According to r2SCAN+rVV10, Hg2GaBr (P2_1/m, #11) has a number of electrons in occupied 5d states per Hg atom of 10, a normalized first moment of the occupied Hg 5d projected density of states about EF of -7.14 eV, a number of electrons in occupied 4s states per Ga atom of 1.9, a normalized first moment of the occupied Ga 4s projected density of states about EF of -4.76 eV, a number of electrons in occupied 4p states per Ga atom of 1.3 and a number of electrons in occupied 4p states per Br atom of 5.3.

At the r2SCAN level, Mg2Cu3Ge (R-3m, #166) shows a number of electrons in occupied 3d states per Cu atom of 9.8, a normalized first moment of the occupied Cu 3d projected density of states about EF of -3.59 eV, a number of electrons in occupied 4s states per Ge atom of 1.6, a normalized first moment of the occupied Ge 4s projected density of states about EF of -9.51 eV, a number of electrons in occupied 4p states per Ge atom of 3.8 and a normalized first moment of the occupied Ge 4p projected density of states about EF of -4.17 eV.